AgF3 in Im-3; r2SCAN meta-GGA; elastic tensor component C11: 51.8 GPa; elastic tensor component C12: 2.0 GPa; elastic tensor component C44: 10.3 GPa